Computed values

| Crystal | Space group | System | Method | Remark | Result |
|---|---|---|---|---|---|
| β-gallia | C2/m, No. 12 | hydrogen interstitial defect next to a nitrogen-for-oxygen substitution, O site type: 3 × Ga at mean 1.87 Å, spin polarization 1 μB at q = +1 and 0 μB at q = 0, metastable minimum used for q = +1 | HISS | one charge is never the lowest (negative U); the host also self-traps holes; such values missed their lab check | vertical excitation energy from the VBM to the defect level, initial charge state +1 2.99 eV |
| cubic indium sesquioxide | - | selenium-for-oxygen substitution, net spin moment: 1 μB for charge +5, 0 μB for charge +4 | r²SCAN | it has rearranged away from the named sites; one charge is never the lowest (negative U); an unsure charge correction; one charge would lose its carrier to a band; the host also self-traps holes; such energies were too low in their lab check | vertical excitation energy from the VBM to the defect level, initial charge state +5 0.34 eV |
| α-quartz germanium oxide | - | hydrogen interstitial defect, net spin moment: 0 μB for charge +1, 1 μB for charge 0 | HISS | one charge is never the lowest (negative U); such values missed their lab check | vertical optical transition energy for electron ionization at q = 0 3.53 eV; vertical photoluminescence energy for hole capture at charge 0 3.39 eV |
| monoclinic zirconium oxide | - | manganese-for-zirconium substitution, net spin moment: 1 μB for charge +2, 2 μB for charge +1 | DD-r2SCAN | the spin is unsure; may be a broken-symmetry spin state; the host also self-traps holes; such values missed their lab check | vertical excitation energy from the VBM to the defect level, initial charge state +2 1.96 eV |
| low quartz (silicon dioxide) | - | phosphorus-for-silicon substitution next to a magnesium-for-silicon substitution, net spin moment: 1 μB for charge -2, 0 μB for charge -3 | HISS | one charge is never the lowest (negative U); the pair isn't bound at some charges; an unsure charge correction; such values missed their lab check | vertical optical transition energy for electron ionization at q = -3 4.62 eV; vertical photoluminescence energy for hole capture at charge -3 4.36 eV |
| diamond cubic Si | Fd-3m | C on Si's site next to interstitial N, net spin 1 μB at charge 0 and 0 μB at charge -1 | DD-r2SCAN | such values missed their lab check | vertical optical transition energy for electron ionization at q = -1 0.34 eV; vertical photoluminescence energy for hole capture at charge -1 0.81 eV; vertical excitation energy from the VBM to the defect level, initial charge state 0 1.13 eV |
| ordered Hf0.5Zr0.5O2 | Pc, No. 7 | lanthanum-for-hafnium substitution, net spin moment: 1 μB for charge 0, 0 μB for charge -1 | DD-r2SCAN | the same atoms are lower as another defect; the host also self-traps holes; such values missed their lab check | vertical excitation energy from the VBM to the defect level, initial charge state 0 2.55 eV |
| monoclinic HfO2 | P21/c | interstitial Ni, net spin 1 μB at charge +1 and 0 μB at charge 0 | HSE06 | a lower electronic state was found; such energies were too low in their lab check | vertical optical transition energy for electron ionization at q = 0 2.88 eV |